Task: estimate the r2SCAN result for a substitutional vanadium impurity at the Ti site in tetragonal titanium trialuminide [I4/mmm].
Answer: Bader charge of V 0.20 e, magnetic moment of V 0 μB, relaxation volume -5.0 Å³ and shortest V-Al distance 2.67 Å

Q: What does r2SCAN give for interstitial vanadium diffusion in hexagonal tantalum nitride [P-6m2]?
A: The Bader charge of V (in the lowest state) is 0.36 e, the magnetic moment of V (in the lowest state) is 0 μB, the relaxation volume (in the lowest state) is 18.6 Å³ and the shortest V-N distance (in the lowest state) is 1.70 Å.

Q: What does r2SCAN give for a substitutional vanadium impurity at the Si site in orthorhombic titanium disilicide [Fddd]?
A: The Bader charge of V is 0.52 e, the magnetic moment of V is 0 μB, the relaxation volume is 3.1 Å³, the shortest V-Ti distance is 2.56 Å and the shortest V-Si distance is 2.57 Å.

Q: What does r2SCAN give for vanadium diffusing by the vacancy mechanism in tetragonal molybdenum disilicide [I4/mmm] (on Mo's site, paired with a vacancy of Mo)?
A: The Bader charge of V (at the transition state) is 0.84 e, the magnetic moment of V (at the transition state) is 0.01 μB, the relaxation volume (at the transition state) is 5.1 Å³ and the shortest V-Si distance (at the transition state) is 2.43 Å.

Task: estimate the r2SCAN result for V migration by the vacancy mechanism in Nb2N [P-31m] (on Nb's site, paired with a vacancy of Nb).
Answer: Bader charge of V (in the lowest state) 0.90 e, magnetic moment of V (in the lowest state) 0 μB, relaxation volume (in the lowest state) -8.1 Å³ and shortest V-N distance (in the lowest state) 2.04 Å

Task: estimate the r2SCAN result for an extra V atom in amorphous Ru46W28N26 (relaxed from the largest voids, mean over sites) (remark: a learned potential made the glass).
Answer: Bader charge of V (at rest) 1.38 e, Bader volume of V (at rest) 8.9 Å³, magnetic moment of V (at rest) 0.2 μB and distance from V to its nearest atom (at rest) 1.95 Å

Task: estimate the r2SCAN result for Pt-site V at the energy barrier top for 1/6[11-2] shear on (111) in cubic platinum [Fm-3m].
Answer: Bader charge of V (on the site nearest the fault plane) 1.48 e, distance from V to its nearest atom (on the site nearest the fault plane) 2.707 Å, Bader charge of V (far from the fault) 1.48 e, distance from V to its nearest atom (far from the fault) 2.718 Å and relaxation volume (far from the fault) -2.4 Å³